formula & space group & system & method & calculated bandgap energy [eV] \\
\hline
ordered Mg$_{0.75}$Zn$_{0.25}$O & Pmmm, No. 47 & -1% uniaxial strain along [010] & DD-RSH-CAM & 6.7 \\
Mg4IrPtAl2 & P-6m2 & - & HSE06 & 0.0 \\
Cs$_{2}$NaIrCl$_{6}$ & Fm$\bar{3}$m, No. 225 & -0.8% uniaxial strain along [110] & r2SCANh & 2.8 \\
W$_{4}$Cr & I4/m, No. 87 & - & HSE06 & 0.0 \\
InGa2AlP4 & P-4m2 & - & HSE06 & 2.2 \\
Al3As2Sb & I-4m2 & at 2 GPa & mTASK & 2.2 \\
Ti$_{2}$PtAl$_{3}$ & Cmmm, No. 65 & - & vdW-DF3-opt1 & 0.0 \\
HfSi$_{2}$GeO$_{8}$ & Cmm2, No. 35 & - & DD-r2SCANH & 5.9 \\
Ti$_{2}$TaMo$_{3}$ & Cmmm, No. 65 & +2% uniaxial strain along [100] & OFR2 & 0.0 \\
SrNiGaGe2 & I4mm & on the lattice of SrNiSnGe2 & PBEsol & 0.0 \\
ZnAl$_{2}$SnP$_{4}$ & I$\bar{4}$2m, No. 121 & on the lattice of ZnAl2SnAs4 & HSE06 & 2.0 \\
ordered RhAsSe$_{0.5}$S$_{0.5}$ & Pm, No. 6 & - & PBEsol & 0.0 \\